Calculated properties

crystal; symmetry; case; theory; remark; formation energy [eV]
Pb3SnTe4; Cmmm; neutral Te vacancy (next to 5 Pb and 1 Sn), 32-atom cell, from the pure elements; DFT-HSE06; doubtful: it includes the strain energy of another functional's geometry; 2.32